DFT results

We ran HISS on CdGd3O in R-3m, no. 166 (-3% axial strain along [0001] at fixed cross-section) and found that its largest spin moment on one atom is 7.068 μB.